Computed values

- a-FeNiB (atomic ratio Fe:Ni:B = 62:5:33): DFT-r2SCAN (remark: a learned potential made the glass) harmonic heat capacity (100 K) 0.223 J/(g K), harmonic heat capacity (150 K) 0.334 J/(g K), harmonic heat capacity (200 K) 0.409 J/(g K), harmonic heat capacity (250 K) 0.459 J/(g K), harmonic heat capacity (300 K) 0.493 J/(g K), harmonic heat capacity (400 K) 0.535 J/(g K)
- non-crystalline GeSbSe (atomic ratio Ge:Sb:Se = 34:34:32): r2SCAN+rVV10 (remark: a learned potential made the glass) harmonic heat capacity (500 K) 0.269 J/(g K), harmonic heat capacity (600 K) 0.270 J/(g K)
- amorphous Hf53Y47 oxynitride with 22% N: r2SCAN+rVV10 (remark: a learned potential made the glass) harmonic heat capacity (500 K) 0.363 J/(g K), harmonic heat capacity (600 K) 0.374 J/(g K)
- non-crystalline Zn$_{20.2}$In$_{11.4}$Si$_{6.6}$Mg$_{5.7}$O$_{56.1}$: r2SCAN+rVV10 (remark: a learned potential made the glass) harmonic heat capacity (500 K) 0.575 J/(g K), harmonic heat capacity (600 K) 0.594 J/(g K)
- non-crystalline In$_{38.4}$Zn$_2$O$_{59.6}$: r2SCAN+rVV10 (remark: a learned potential made the glass) harmonic heat capacity (500 K) 0.416 J/(g K), harmonic heat capacity (600 K) 0.427 J/(g K)
- non-crystalline GeTeSeS (atomic ratio Ge:Te:Se:S = 32:50:13:5): r2SCAN+rVV10 (remark: a learned potential made the glass) harmonic heat capacity (100 K) 0.188 J/(g K), harmonic heat capacity (150 K) 0.217 J/(g K), harmonic heat capacity (200 K) 0.230 J/(g K), harmonic heat capacity (250 K) 0.238 J/(g K), harmonic heat capacity (300 K) 0.242 J/(g K), harmonic heat capacity (400 K) 0.246 J/(g K)
- non-crystalline Si–Al–O–N (26.5 at.% Si, 13.6 at.% Al, 32.9 at.% O and 27 at.% N): r2SCAN+rVV10 (remark: a learned potential made the glass) harmonic heat capacity (100 K) 0.204 J/(g K), harmonic heat capacity (150 K) 0.363 J/(g K), harmonic heat capacity (200 K) 0.505 J/(g K), harmonic heat capacity (250 K) 0.627 J/(g K), harmonic heat capacity (300 K) 0.729 J/(g K), harmonic heat capacity (400 K) 0.879 J/(g K)
- non-crystalline In$_{15.3}$Si$_9$Sn$_{8.6}$Mg$_{4.5}$O$_{62.6}$: r2SCAN+rVV10 (remark: a learned potential made the glass) harmonic heat capacity (100 K) 0.181 J/(g K), harmonic heat capacity (150 K) 0.270 J/(g K), harmonic heat capacity (200 K) 0.340 J/(g K), harmonic heat capacity (250 K) 0.394 J/(g K), harmonic heat capacity (300 K) 0.435 J/(g K), harmonic heat capacity (400 K) 0.490 J/(g K)